CCSD(T) with measured sublimation enthalpies gives the reaction Ir(hfac)(CO)2(g) + 1/2 BH3(g) → Ir(s) + 1/2 BH2OC(CF3)(CHC(CF3)(O))(g) + 1/2 Hhfac(g) + 2 CO(g) (Hhfac: hexafluoroacetylacetone (enol), hfac: hexafluoroacetylacetonate) a heat of reaction at 298 K (ΔH) of 0.05 eV.

ωB97M-V with measured sublimation enthalpies gives the net reaction PtF₆ (gas) + 3 (CH₃)₃CNH₂ (gas) ⟶ Pt (solid) + 3 CH₃C(CH₂)NH₂ (gas) + 3/2 C₂H₄ (gas) + 6 HF (gas) (remark: this method missed its lab check) a heat of reaction at 298 K (ΔH) of -6.10 eV.

ωB97M-V with measured sublimation enthalpies gives the reaction W((CH3)3CN)2(N(CH3)2)2(g) → W(s) + 2 CH3C(CH2)CH3(g) + 2 CH3NCH2(g) + 2 H2(g) + N2(g) (remark: this method missed its lab check) a heat of reaction at 298 K (ΔH) of 2.82 eV.

CCSD(T) with measured sublimation enthalpies and rev-vdW-DF2's formation energy of the solid gives the reaction NiCp(NO)(g) + 2 SiH4(g) → NiSi2(s) + 1/2 CpH(g) + 5/4 C2H4(g) + NH3(g) + H2O(g) a heat of reaction at 298 K (ΔH) of -4.78 eV.

CCSD(T) with measured sublimation enthalpies and rev-vdW-DF2's formation energy of the solid gives the reaction ScCp2Cl(g) + 5/2 SiH2Cl2(g) → ScSi(s) + 3/2 SiCl4(g) + 2 CpH(g) + 3/2 H2(g) a heat of reaction at 298 K (ΔH) of 1.86 eV.

ωB97M(2) with measured sublimation enthalpies predicts that the reaction 1/2 [Cu(iPr-amd)]2(g) + 7/6 AlCl3(g) → Cu(s) + 7/6 AlCl(g) + CH3CH(CH3)NCHCH3(g) + 2/3 CH2CCH2(g) + HCN(g) + 7/3 HCl(g) (iPr-amd: N,N'-diisopropylacetamidinate) (remark: the same calculation in ωB97M-V missed its lab check) has a heat of reaction at 298 K (ΔH) of 7.48 eV.